With r2SCAN+rVV10 with HSE06 band edges, we obtain for an interstitial Na atom in 2H-WS₂ in #194 (remark: a lower state may be missing) a maximum stable charge state, q_max of 1 e and a lowest stable charge state of 0.00 e.

Calculations on a vacancy of Y in cubic Y2O3 in Ia-3 (charge -2, spin 1/2, on the Y site with 6 O at a mean 2.28 Å, about C1 symmetry, nucleus: Y with 6 O at 2.20 to 2.37 Å, 2.29 Å from the atom with the most spin) with PBEsol on HSE06 geometries (remark: this charge is never the stable one) yield a spin-up minus spin-down electron count in the atom's Voronoi cell of -0.010 electrons.

With transition-state theory on ωB97M(2)//PBE0-D3(BJ), we obtain for the gas-phase reaction Ti(iBu)Cl3 → TiHCl3 + Me2C=CH2 (remark: not checked against measurements; the saddle lies below the separated products) a log10[k∞(200 °C)/s⁻¹] of 0.1, a log10[k∞(300 °C)/s⁻¹] of 2.4 and a log10[k∞(400 °C)/s⁻¹] of 4.1.

Calculations on interstitial N in diamond-cubic Ge in Fd-3m with DD-RSH-CAM + a hydrogenic model with r2SCAN's band mass (remark: an unsure finite-size correction; a lower state may be missing; spin-orbit coupling matters here, and is left out; this method missed its lab check) yield a (0/-) CTL above the VBM of 0.01 eV and a (0/-) CTL below the CBM of 0.70 eV.

Calculations on an unsupported 8-cation-layer (011) slab cleaved from ferroelectric o-ZrO₂ (Pca21) (polar axis c, with 1 × (3 O replaced by 2 N) on each face per 38 Å² cell) with HSE06 on r2SCAN+rVV10 geometries (remark: not checked against measurements; it may have no barrier to the lower form; only metastable; the k-mesh can miss a band edge) yield a surface ionization energy at the positive end of the polarization of 4.99 eV, an ionization energy (IE) at the face with negative polarization charge of 6.04 eV, an electron affinity (positive polarization face) of 1.81 eV, an E_vac − E_CBM at the negative polar face of 2.86 eV and a theoretical electronic band gap (counting any surface states) of 3.2 eV.

Calculations on an In atom (bonded to 5 O and 1 H; to 6 O without the defect; 2.05 Å from the defect) at an O vacancy holding one H (charge -1; as H on metal; the missing O was bonded to 4 In; nearest metals In at 2.1 Å, In at 2.3 Å, In at 2.3 Å, In at 2.6 Å and Ga at 3.1 Å) in amorphous In-Ga oxide (In:Ga = 1:1) with LAK on r2SCAN geometries (remark: such values missed their lab check, which had only other elements; a learned potential made the glass; it may ionize in a larger cell; metals trap two of the electrons, and in HSE06 such forms are almost never as stable as charge +1) yield a ¹¹⁵In NQCC (C_Q) of 191 MHz.

Calculations on LuCoGe2 in Cmcm (r2SCAN structure, axes a < c < b) with r2SCAN meta-GGA yield a ballistic conductance per unit area across the (001) plane of 0.728 ×10¹⁵ S/m², a ballistic conductance per unit area across the (100) plane of 0.611 ×10¹⁵ S/m², a ballistic conductance per unit area across the (010) plane of 0.302 ×10¹⁵ S/m², a ballistic conductance per unit area across the (110) plane of 0.600 ×10¹⁵ S/m², a ballistic conductance per unit area across the (101) plane of 0.685 ×10¹⁵ S/m² and a ballistic conductance per unit area across the (011) plane of 0.713 ×10¹⁵ S/m².

Calculations on H₂O adsorbed on Si(100)-(2×1) with one NH₂ and one H per dimer, all NH₂ on the same side of the row (coverage 0.85 per nm², intact) with rev-vdW-DF2//r2SCAN+rVV10 (remark: not checked against measurements) yield a binding energy to the surface (negative if bound) of -0.50 eV.

With PBEsol ΔSCF on r2SCAN+rVV10 geometries, we obtain for an N atom (in C16H41HfN4; bonded to H, 2 C and Hf; donating an H bond to O) of reacted Hf(NEt2)4 (turned into C16H41HfN4 (with H from the slab, on O)) on amorphous SiO2 with 4.1 OH per nm² (coverage 0.34 per nm²) (remark: not checked against measurements; one small patch, and a learned potential made the glass; the surface is metastable, as it has a lower form; other products may be lower) a core-level N 1s binding-energy shift (relative to N bonded to 2 C and Hf in gaseous Hf(NEt2)4) of 2.38 eV.

With r2SCAN+rVV10, we obtain for tetrakis(dimethylamido)molybdenum adsorbed on bare Mo(110) (1.12 nm² cell) (remark: the adsorbed molecule has a nearly broken bond) a shortest Mo_mol···Mo_surf contact of 2.58 Å, a nearest-neighbour distance from the molecule's N to surface Mo of 2.17 Å, a maximum relative elongation of the molecule's Mo–N bonds on adsorption of 21 % and a Bader charge of the adsorbate of -1.09 e.

Calculations on the reaction 1/2 Cl2(g) → Cl(surface) on Cl adsorbed on clean AlN(101̄0), coverage 6.5 nm⁻² (0.93 nm² cell) with r2SCAN+rVV10 (remark: not checked against measurements; a rebuilt layer, which a real surface needn't reach) yield a mean reaction energy between zero coverage and this coverage of -2.35 eV and a mean energy change of the reaction on going from 4.3 nm⁻² to this coverage of -2.82 eV.

With DFT-LDA, we obtain for monoclinic (P21/c) ZrO2 with Y on 6.25% of the cation sites and Nb on 6.25% of the cation sites (stress-free, one quasi-random Zr28Y2Nb2O64 cell) a mean static relative permittivity at constant strain of 20.2, a lowest principal static dielectric constant at constant strain of 16.3, an intermediate principal value of the clamped static dielectric tensor of 21.2 and a largest principal static ε_r at constant strain of 23.1.

With rev-vdW-DF2, we obtain for the dissociation of adsorbed Mo(NH₂)F₃ into adsorbed Mo(NH)F₃ and H on Mo/N-terminated β-Mo₂N(001) (remark: this method puts whole depositions too far uphill) a reaction energy relative to isolated adsorbed species, without coadsorbate interactions of -0.17 eV.

With ωB97M-V//ωB97X-D3(BJ), we obtain for the gas-phase ion-pair formation e⁻ + SiCl3(OMe) → SiCl2(OMe)⁺ + Cl⁻ + e⁻ (remark: not checked against measurements) a 0 K thermochemical threshold energy of 8.45 eV.

With transition-state theory on optB88-vdW//r2SCAN+rVV10, we obtain for the reaction O-H* + HfCl4 → O-HfCl3* + HCl at a full inhibitor layer of aniline (bound by aniline + OH* → C6H6N* + H2O; 4.5 per nm²), less one molecule per cell, on amorphous Al2O3 with 7.2 OH per nm² (1.11 nm² cell, gas at 10 Pa) (remark: not checked against measurements; a higher saddle may lie on the way; from a constrained structure, not a true saddle; one patch of a glass that a learned potential made; the slab has a lower form; with estimated vibrations) a log₁₀ of the net reaction rate per surface site (s⁻¹) at 150 °C, side reactions ignored of 1.4, a log₁₀ of the net reaction rate per surface site (s⁻¹) at 250 °C, side reactions ignored of 2.9 and a log₁₀ of the net reaction rate per surface site (s⁻¹) at 350 °C, side reactions ignored of 2.6.

Calculations on a Mn-on-Ga substitution in monoclinic Ga₂O₃ (charge +1, spin 3/2, on the Ga site with 6 O at a mean 2.00 Å, about Cs symmetry, nucleus: Ga with 4 O at 1.82 to 1.87 Å, 3.35 Å from the atom with the most spin, mean of 2 alike) with HSE06 hybrid DFT yield a ⁶⁹Ga quadrupolar coupling constant C_Q of 17.2 MHz, a quadrupole asymmetry parameter of 0.21, a spin-up minus spin-down electron count in the atom's Voronoi cell of 0.003 electrons, an atomic s spin population ρ_s (PAW sphere) of 0.002 electrons and a spin-up minus spin-down p occupation in the atom's PAW sphere of 0.002 electrons.

With PBEsol (partly with r2SCAN force constants) + T-matrix and Boltzmann transport, we obtain for a P-on-O substitution in baddeleyite-type HfO₂ (threefold O site, charge +5, P relaxed off the site, like an interstitial beside a vacancy, no free-carrier scattering, 1e20 defects/cm³, averaged over directions) (remark: the same calculation in r2SCAN missed its lab check on dopants that give free carriers; the defect's scattering is probably a little low; the host's anharmonic force constants fit less well than usual) a 200 K lattice thermal conductivity of 11.9 W m-1 K-1, a 400 K lattice thermal conductivity of 6.98 W m-1 K-1 and a 600 K lattice thermal conductivity of 5.15 W m-1 K-1.

With B2GP-PLYP-D3(BJ)//ωB97X-D3(BJ), we obtain for the reaction AsF₃(g) + e⁻ → AsF₂⁺(g) + F⁻(g) + e⁻ (remark: not checked against measurements) a 0 K thermochemical threshold energy of 10.63 eV.

With optB86b-vdW, we obtain for a bilayer of MoSSe (S-Mo-Se from the bottom) on MoSSe (Se-Mo-S from the bottom) sliding from AbA BcB to AbA CaC stacking (sites lettered from the bottom, anions in capitals) (remark: not checked against measurements) a lattice constant (fixed at the monolayer value) of 3.225 Å, a change in the electrostatic potential offset (upper vacuum plateau minus lower) of 143.7 mV, a 2D switchable OOP polarization (half the absolute change in dipole moment per area) of 0.636 pC/m, a 2D elastic stiffness constant C11 of the monolayer of 127.1 N/m and a 2D elastic stiffness constant C12 of the monolayer of 28.4 N/m.

Calculations on an H atom (of a hydroxyl; nearest O at 0.972 and 2.95 Å; its O has Zn at 2.17 Å (which has 5 O), In at 2.28 Å (6 O), In at 2.30 Å (6 O)) at interstitial H (charge -1; as a hydroxyl; nearest metals In at 2.3 Å, In at 2.7 Å, Zn at 2.8 Å, In at 2.8 Å and Zn at 3.0 Å) in amorphous oxide of In and Zn in the atomic ratio 1:1 with LAK on r2SCAN geometries (remark: such values missed their lab check, which had only other elements; a learned potential made the glass; it may ionize in a larger cell; metals trap two of the electrons, and in HSE06 such forms are almost never as stable as charge +1; includes a lasting rearrangement of the glass) yield an electric quadrupole coupling constant C_Q of the ²H nucleus of 0.291 MHz and a η (EFG) of 0.03.

Calculations on a Ta-on-B substitution in cubic BAs with HSE06 hybrid DFT (remark: a charge may not be stable) yield a maximum stable charge state, q_max of 2 e and a lowest stable charge state of -2 e.

With rev-vdW-DF2, we obtain for a 3-atom cobalt nucleus on the clean MgO(100) surface (lowest form found, unreacted with the surface) (remark: the same calculation in r2SCAN+rVV10 missed its lab check; a cluster changed between flat and heaped in this method; the flat form isn't level) an energy per atom to break the cluster up completely into isolated adatoms on the surface of 1.33 eV, an energy required to detach a single atom from the cluster onto the bare surface as an isolated adatom of 2.11 eV, a formation energy per atom with respect to bulk metal of 2.52 eV and an E_b/n relative to isolated gas-phase atoms (positive = bound) of 2.65 eV.

Calculations on the aqueous equilibrium [Cu(H2O)6]²⁺ + C7H5O2⁻ ⇌ [Cu(C7H5O2)(H2O)5]⁺ + H2O (ligand, in any protonation state: benzoate) with r2SCAN-D4/SMD//B3LYP-D4 with 12 explicit outer waters (remark: the same calculation in ωB97M-V/SMD missed its lab check; the method's mean absolute error on like measurements is 1.9 log units) yield a common logarithm of the equilibrium binding constant at 25 °C of 6.9.

Calculations on a neutral As atom interacting with a neutral Xe atom in vacuum (lowest electronic state found, spin-unrestricted) with scalar-relativistic r2SCAN yield a number of spin-up minus spin-down electrons with the atoms 2.4 Å apart of 1, a number of spin-up minus spin-down electrons with the atoms 2.6 Å apart of 3, a number of spin-up minus spin-down electrons with the atoms 2.8 Å apart of 3, a number of spin-up minus spin-down electrons with the atoms 3 Å apart of 3, a number of spin-up minus spin-down electrons with the atoms 3.25 Å apart of 3 and a number of spin-up minus spin-down electrons with the atoms 3.5 Å apart of 3.